Calculated properties

TiLi₅NAs₂ (P4/mmm) by DFT-LDA -> formation energy -0.84 eV/atom
BiSbTe3, sheet by MS2 (remark: doubtful: it includes the strain energy of another functional's geometry) -> formation energy -0.14 eV/atom
AlGaNSb (P3m1) by DFT (PBE) -> formation energy -0.32 eV/atom
CsCl-type PdCa by PET-MAD-S 1.6 (machine-learned potential) -> formation energy -0.68 eV/atom
MgSnO₃ (magnesium metastannate) (C2/m) by SevenNet-0 (machine-learned potential) -> formation energy -2.06 eV/atom
CaC2-type barium peroxide by DFT (PBEsol) -> formation energy -1.94 eV/atom [observed: formation enthalpy = -629.7 kJ/mol (298 K)]
SnZrSr₂O₆ (I4/m) by DFT (PBE) (remark: doubtful: it includes the strain energy of another functional's geometry) -> formation energy -2.72 eV/atom
Zn₅CuO₆ (P3m1) by WC (remark: doubtful: it includes the strain energy of another functional's geometry) -> formation energy -1.36 eV/atom